We ran r²SCAN+rVV10 on Si2C2H3Cl5 in P-1, triclinic and found that its electron DOS effective mass is 1.2 mₑ, its effective density of states in the conduction band at room temperature is 3.1e+19 cm⁻³, its splitting between the lowest and second-lowest conduction bands is 0.25 eV, its hole effective mass mh* is 3.0 mₑ, its m*_DOS,h is 3.4 mₑ and its effective density of states in the valence band at room temperature is 1.6e+20 cm⁻³.
When Ce2Ir3Si5 in Ibam, orthorhombic is calculated with r2SCAN, the electronic density of states at the Fermi level N(EF) is 0.57 per eV per atom.